Calculated properties

With HISS+SOC, we obtain for Cu3 O12 Ru4 in Im-3 an electronic density of states near the Fermi level (within about 0.4 eV) of 0.216 states/eV per atom.